DFT (r2SCAN) predicts that dicobalt nitride (Co<sub>2</sub>N) in Pnnm has a mass that the first step takes up as S of 48.6 %.
DFT (r2SCAN) gives Cu7Be in Fm-3m a mass that the first step takes up as S of 7.1 %.